Simulation summary

Formula  System  Method  Remark  Result
OH-covered a-SiO2 with 4.1 OH nm⁻²  reaction O-H* + O-SbCl2* → (O)2SbCl* + HCl (later ligand exchange; following O-H* + SbCl3 → O-SbCl2* + HCl; the grafted Sb is bonded to one O of the surface), slab model with a 1.45 nm² lateral cell  transition-state theory on r2SCAN+rVV10  this method missed its lab check on barriers; one patch of a glass that a learned potential made  lg(k/s⁻¹) at 100 °C 1.0; lg(k/s⁻¹) at 200 °C 3.3; lg(k/s⁻¹) at 300 °C 4.8; lg(k/s⁻¹) at 400 °C 5.9
Si(001) 2x1 (rest of the surface covered with H)  reaction SnH3* + H* → SnH2* + H2(g) (elimination from an adsorbed fragment; the group's H leaves with the other site's H) at the two atoms of one dimer (Si-SnH3 and Si-H), simulation box cross-sectional area: 2.36 nm2  transition-state theory on r2SCAN+rVV10  not checked against measurements  log₁₀[k(400 °C)/s⁻¹] for the barrier-crossing step -1.1; log₁₀[k(600 °C)/s⁻¹] for the barrier-crossing step 2.4; log₁₀[k(800 °C)/s⁻¹] for the barrier-crossing step 4.7; log₁₀[k(1000 °C)/s⁻¹] for the barrier-crossing step 6.2
(0001) surface of β-Si3N4 covered with NH2 (6.0 nm⁻²) and NH (6.0 nm⁻²)  reaction N-SiHCl2* + NH2 → N-SiCl2* + NH3 (hydrogen abstraction by a radical; following N-H* + SiHCl3 → N-SiHCl2* + HCl; the grafted Si is bonded to one NH of the surface), simulation box cross-sectional area: 1.50 nm2  transition-state theory on r2SCAN+rVV10  not checked against measurements  base-10 logarithm of the forward reaction rate constant (s⁻¹) from the adsorbed complex at 300 °C 11.0; base-10 logarithm of the forward reaction rate constant (s⁻¹) from the adsorbed complex at 400 °C 11.1
unpassivated Ge(100) p(2×2) surface with buckled dimers  reaction SiCl3* → SiCl2* + Cl* (further dissociation; following Si2Cl6 → SiCl3* + SiCl3*; the grafted Si is bonded to one Ge of the surface; SiCl3 = trichlorosilyl), slab model with a 1.28 nm² lateral cell  transition-state theory on rev-vdW-DF2//r2SCAN+rVV10  not checked against measurements; the saddle may be that of another motion  lg(k/s⁻¹) at 100 °C -0.3; lg(k/s⁻¹) at 200 °C 2.6; lg(k/s⁻¹) at 300 °C 4.5; lg(k/s⁻¹) at 400 °C 5.8